Computed values

formula  space group  system  theory  remark  substitution energy E_sub [eV]
Ag2 Nb1 Pd9  P4/mmm, no. 123  substitutional Pt on the Pd site (Pt_Pd) (site 1 of 4), 1 out of 18  PET-MAD-S 1.6 (machine-learned potential)  -  -0.36
Mo1 S6 Se2 W3  Imm2, no. 44  substitutional Cl on the Se site (Cl_Se), 1 out of 4  SevenNet-0+D3(BJ) (machine-learned potential)  -  -0.31
beta1-Cu3Al  -  substitutional Ir on the Al site (Ir_Al), 1 out of 8  HSE06  -  1.42
F5 K1 N2 O2 S1  P2_1/m, no. 11  substitutional P on the S site (P_S), 1 out of 4  PET-OMat-S+D3(BJ) (machine-learned potential)  -  -4.42
Ni1 P1 V1  P-62m, no. 189  substitutional O on the P site (O_P) (3-fold site), 1 out of 9  r²SCAN  -  1.43
In2 P1 Pt8  Cmmm, no. 65  substitutional Ag on the In site (Ag_In), 1 out of 6  HSE06  doubtful: it includes the strain energy of another functional's geometry  2.46
Ge2 Hf1 O8 Sn1  Pm, no. 6  substitutional S on the O site (S_O) (site 6 of 8), 1 out of 32  PBEsol  -  3.85
3R beta-CuCNS  -  substitutional Pt on the Cu site (Pt_Cu), 1 out of 8  PBEsol  -  1.71
Ag1 Co1 Zr4  P4/mcc, no. 124  substitutional Hf on the Zr site (Hf_Zr), 1 out of 16  SOGGA11  -  -0.05
S3 Zr1  P2_1/m, no. 11  substitutional Li on the S site (Li_S) (site 1 of 3), 1 out of 24  rVV10  -  -0.69
Zr3SSe3Te2  P3m1  As substituting for Te (site 1 of 2), 1 in 8  r²SCAN+D3(BJ)  -  1.12
Ga6TeSe2S3  P3m1  Cd substituting for Ga (site 3 of 6), 1 in 18  MACE-MPA-0+D3(BJ) (machine-learned potential)  -  0.43
cubic perovskite BaNbO3  Pm-3m  Re substituting for Nb, 1 in 8  HSE06  -  3.48
NaAlPb2O6  R3  Pd substituting for Na, 1 in 4  SCAN  doubtful: it includes the strain energy of another functional's geometry  3.08
Sr2AuCu3Sn4  C222  Ba substituting for Sr, 1 in 6  PBEsol  -  -0.05
Ni3Sn-type Ni3In  -  substitutional Rh on the In site (Rh_In), 1 out of 6  PET-OMat-S (machine-learned potential)  -  0.55